Formula & Space group & Method & Quadrupole coupling size (Mo) [MHz] & Highest NQR line (Mo) [MHz] & Field gradient Vzz (As) [×10²¹ V/m²] & Field gradient's asymmetry (As) & Quadrupole coupling size (As) [MHz] & Highest NQR line (As) [MHz] \\
\hline
BaMo(AsO4)2 & P-3 & r2SCAN+U & 7.25 & 2.17 & -6.26 & 0.01 & 47.1 & 23.6 \\